When a Zn atom (neighbours O at 1.98, 2.00, 2.03, 2.10 and 2.40 Å; nearest metal Ga at 2.88 Å; 4.21 Å from the defect) at an O vacancy holding two H (charge +1; as two H on metals; the missing O was bonded to 2 In, 1 Ga and 1 Zn; nearest metals In at 2.1 Å, Zn at 2.2 Å, Ga at 2.3 Å, In at 2.7 Å and Zn at 3.1 Å) in amorphous InGaZnO4 is calculated with LAK on r2SCAN geometries (remark: a learned potential made the glass; the structure isn't a minimum in HSE06; this form is never the stable one in HSE06), the s-projected atomic spin population (PAW sphere) is 0.003 electrons, the p component of the local spin magnetization in the PAW sphere is 0.005 electrons and the n_d↑ − n_d↓ in the atom's PAW sphere is 0.009 electrons.
We ran r2SCAN+rVV10 on the reaction aniline → NHPh* + H* (by N-H scission, opening one of the surface's Si-O bonds) on α-cristobalite SiO2(101) with 4.9 Si-H per nm² (1.63 nm² cell) and found that its length of the H-O bond created by the reaction, measured in the product is 0.96 angstrom and its length of the N-Si bond created by the reaction, measured in the product is 1.72 angstrom.